formula & space group & system & theory & remark & surface energy [J/m^2] & lab value \\
\hline
hexagonal indium bismuthide & P6$_{3}$/mmc & (11$\bar{2}$0)-oriented surface, d$_{slab}$ = 6.5 Å & PET-OMAD-S (machine-learned potential) & - & 0.42 & - \\
trigonal Ir$_{2}$Co & P$\bar{3}$m1 & (0001)-oriented surface, d$_{slab}$ = 12.7 Å & PW91 & doubtful: it includes the strain energy of another functional's geometry & 1.98 & - \\
GaBP2 & R3m & (11-20) surface, 7.0 Å film & DFT (r2SCAN) & doubtful: it includes the strain energy of another functional's geometry & 0.67 & - \\
CoGa2 & P4/mmm & (001) surface, 5.7 Å film & DFT (PBE) & - & 1.13 & - \\
Nb4C2PS & P-6m2 & (11-20) surface, 6.6 Å film & DFT (r2SCAN) & doubtful: it includes the strain energy of another functional's geometry & 2.28 & - \\
monoclinic NiPtGe$_{2}$ & P2$_{1}$/c & (010)-oriented surface, d$_{slab}$ = 14.8 Å & DFT (PBEsol) & - & 1.38 & - \\
tetragonal WPbS$_{4}$ & I4$_{1}$/a & (001)-oriented surface, d$_{slab}$ = 7.8 Å & DFT (LDA) & doubtful: it includes the strain energy of another functional's geometry & 0.27 & - \\
orthorhombic ordered Mg$_{0.6}$Zn$_{0.4}$O & Immm & (010)-oriented surface, d$_{slab}$ = 4.3 Å & DFT (r2SCAN) & - & 0.98 & - \\
face-centered cubic rhodium & - & (001)-oriented surface, d$_{slab}$ = 15.2 Å & PET-MAD-S 1.6 (machine-learned potential) & - & 2.61 & - \\
orthorhombic selenium & Pbam & (110)-oriented surface, d$_{slab}$ = 18.1 Å & DFT (PBEsol) & doubtful: differences from other cells or methods may come from unequal k-meshes, smearings or other settings & 0.11 & Se (P3121): mean surface energy 0.291 J/m² (sessile drop) \\
GaAlAsSb & R3m & (11-20) surface, 8.3 Å film & DFT (PBEsol) & - & 0.62 & - \\
arsenopyrite (iron arsenic sulfide) & - & (001)-oriented surface, d$_{slab}$ = 5.3 Å & PBE+U & doubtful: it includes the strain energy of another functional's geometry & 0.87 & - \\